First-principles data

Ni5FeV2 (space group Cmmm), using the V2FePt5 cell parameters by PBEsol (remark: doubtful) => DOS near EF (about ±0.2 eV) 1.161 states/eV per atom, spin polarisation of the electronic states near the Fermi level -55.20 %, highest spin magnetic moment among all atomic sites 2.715 Bohr magnetons
Co2MoTi3Si2Ge (space group Amm2) by MACE-MPA-0 (machine-learned potential) => energy relative to the Pm ordering 29.80 meV per atom